{"compound": "Sc2MgN(11-20)", "space_group": "P63/mmc, no. 194", "system": "8.0 Å thick", "method": "r2SCAN meta-GGA", "mean nearest-neighbor separation [angstrom]": 2.363, "distance between the top and bottom atomic planes of the slab [angstrom]": 6.471, "shortest nearest-neighbor distance [angstrom]": 2.025}
{"compound": "PtCu3", "space_group": "Pm-3m", "system": "Cd substituting for Cu, 1 in 24", "method": "r2SCAN meta-GGA", "mean density of states in a window of roughly ±0.4 eV centred on EF [states/eV per atom]": 0.396}
{"compound": "W3Si5C8", "space_group": "Pm", "method": "TM", "remark": "doubtful: the cell's symmetry or starting geometry may have kept it from a lower structure", "mean density of states in a window of roughly ±0.4 eV centred on EF [states/eV per atom]": 0.362}
{"compound": "ZrAgAl", "space_group": "Cmcm", "system": "(001) surface, 10.8 Å film", "method": "r2SCAN meta-GGA", "mean nearest-neighbor separation [angstrom]": 2.720, "distance between the top and bottom atomic planes of the slab [angstrom]": 8.986, "shortest nearest-neighbor distance [angstrom]": 2.573}